First-principles data

wurtzite GaN (P63mc), Li on Ga's site next to Sc on Ga's site, charge -1, spin 1/2, about C1 symmetry, nucleus: Ga with 4 N at 1.94 to 1.95 Å, 3.51 Å from the atom with the most spin by DD-PBE0 on HSE06 geometries (remark: the isotropic part lacks core polarization) -> isotropic ⁶⁹Ga hyperfine coupling a -10.4 MHz, axial ⁶⁹Ga hyperfine coupling b (A∥ = a + 2b) 0.47 MHz
monoclinic gallia, F–Li defect pair (FO–LiGa), charge +1, spin 1, on the Ga site with 4 O at a mean 1.84 Å and the O site with 3 Ga at a mean 1.91 Å, about Cs symmetry, nucleus: Ga with 4 O at 1.83 to 1.86 Å, 3.31 Å from the atom with the most spin, mean of 2 alike by HSE06 (remark: the isotropic part lacks core polarization) -> isotropic ⁶⁹Ga hyperfine coupling a -8.81 MHz, axial ⁶⁹Ga hyperfine coupling b (A∥ = a + 2b) 0.27 MHz